Computed values

PbSi₄C₄Sn (P3m1), on the lattice of GeSi4C4Sn | r²SCAN (remark: without LO-TO splitting) | maximum zone-center phonon frequency (no LO-TO splitting) 923 cm-1